## SiF(SiH$_{3}$)$_{3}$ + H$_{2}$O$_{2}$ → HF + Si(OOH)(SiH$_{3}$)$_{3}$ (in water), 1 molar in pure water, molecules treated as undissociated, explicit solvent omitted
r2SCAN-D4/SMD//B3LYP-D4 results
remark: checked against only a few measurements; the continuum hydrates HF too weakly
ΔG at 25 °C: 43.5 kJ mol⁻¹

## SiCl$_{3}$N(CH$_{3}$)$_{2}$ adsorbed on the Si-terminated (112) surface of tetragonal MoSi$_{2}$
rev-vdW-DF2 results
change in zero-point energy upon adsorption: 0.03 eV
q$_{ads}$ (Bader): -0.03 e
work-function difference between the surface with and without the adsorbate, one adsorbate per 1.24 nm²: -0.73 eV
ω$_{max}$ of the adsorbate (harmonic): 3038 1/cm

## monoclinic HfO2 (space group P21/c), interstitial H, charge 0, spin 1/2, about C1 symmetry, nucleus: O with 3 Hf at 2.04 to 2.14 Å and 1 H at 2.20 Å, 2.2 Å from the atom with the most spin
DD-PBE0 on HSE06 geometries results
remark: this charge is never the stable one; the sign means little, as η is near 1
eQV_zz/h at the ¹⁷O nucleus: -0.64 MHz

## SiCl$_{2}$* on Si-terminated Mo$_{3}$Si(110)
rev-vdW-DF2 results
remark: this method missed its lab check on binding energies
adsorption Gibbs free energy ΔG$_{ads}$(T, p) at T = 200 °C and p = 10 Pa, harmonic approximation: -1.05 eV
adsorption Gibbs free energy ΔG$_{ads}$(T, p) at T = 300 °C and p = 10 Pa, harmonic approximation: -0.79 eV
adsorption Gibbs free energy ΔG$_{ads}$(T, p) at T = 400 °C and p = 10 Pa, harmonic approximation: -0.53 eV

## silanol-terminated SiO$_{2}$ (α-cristobalite, (101) face) with 4.9 single ≡Si–OH sites per nm², O atom (in ClMoO2; bonded to Mo; accepting an H bond from O; one of 2 alike) of the adsorbed product of the step O-SiMe3* + MoO2Cl2 → O-MoO2Cl* + SiMe3Cl (earlier: SiMe3(NMe2) binds at O-H and loses NMe2 as HNMe2), areal coverage of 0.61 per square nanometer
r2SCAN+rVV10 results
remark: the product may have lower forms
O–Mo bond length: 1.70 Å
length of the hydrogen bond accepted from oxygen, measured between H and the acceptor: 1.84 Å
z coordinate relative to the highest non-hydrogen atom of the slab without adsorbate: 1.4 Å

## reaction of BCl$_{3}$ with H$_{2}$O$_{2}$ to form BCl$_{2}$OOH and HCl in the gas phase
transition-state theory with Eckart tunneling on CCSD(T)//ωB97X-D3(BJ) results
remark: the same calculation in ωB97M-V missed its lab check on rates
log10 of the high-pressure-limit rate constant (cm³ molecule⁻¹ s⁻¹) at 100 °C: -21.5
log10 of the high-pressure-limit rate constant (cm³ molecule⁻¹ s⁻¹) at 200 °C: -19.9
log10 of the high-pressure-limit rate constant (cm³ molecule⁻¹ s⁻¹) at 300 °C: -18.8
log10 of the high-pressure-limit rate constant (cm³ molecule⁻¹ s⁻¹) at 400 °C: -18.0

## one Zn atom on free-standing pristine monolayer 1H-MoS2, at the transition state for passing through
r2SCAN+rVV10 results
distortion energy of the sheet: 6.96 eV

## the reaction SiClN(C(CH3)(NCH(CH3)2))(CH(CH3)2)* → iPr-amd* + SiCl* on Ni-terminated δ-Ni2Si(100) (axes b < a < c), iPr-amd: N,N'-diisopropylacetamidinate
RPBE//rev-vdW-DF2 results
activation energy from the adsorbed reactant: 0.82 eV